Simulation summary

Mo3Si2V3 (R32, no. 155), under +5.4% shear between [1-100] and [0001] / PET-MAD-S 1.6 (machine-learned potential) / strain energy per atom: 17.54 meV per atom / shear stress τ: 7.700 GPa
Al2BiIn8P8Sb (Pm, no. 6), under biaxial strain of -2% in the (010) plane / PET-OMat-S (machine-learned potential) / strain energy per atom: 7.455 meV per atom / direction-averaged in-plane stress σ_ip (positive for tension): -2.240 GPa